First-principles data

Task: estimate the r2SCAN+D4 result for Ba3In2Zn (space group P4/mmm, no. 123) (on the lattice of Ba3Mg2Zn).
Answer: D(E) averaged from about 0.2 eV below to about 0.2 eV above E_F 0.838 states/eV per atom

Task: estimate the r²SCAN result for Ti4MoCo5 (space group P4/mmm).
Answer: D(E) averaged from about 0.2 eV below to about 0.2 eV above E_F 0.668 states/eV per atom, spin polarization near E_F 40.30 % and maximum spin magnetic moment on a single atom 1.359 μB

Q: What does MS2 give for Mo4AlC2As (space group P-6m2, no. 187)?
A: The D(E) averaged from about 0.2 eV below to about 0.2 eV above E_F is 0.660 states/eV per atom.

Q: What does r²SCAN give for TaZn3 (space group P-6m2, no. 187)?
A: The D(E) averaged from about 0.2 eV below to about 0.2 eV above E_F is 0.483 states/eV per atom, the average Fermi velocity is 5.535 10⁵ m/s, the intraband plasma frequency ω_p (isotropic average) is 5.449 eV, the unscreened plasma energy in the basal plane is 6.165 eV, the ρ_0λ averaged over transport directions is 11.11 10⁻¹⁶ Ω m² and the in-plane ρ_0 × λ (⊥ c) is 8.691 10⁻¹⁶ Ω m².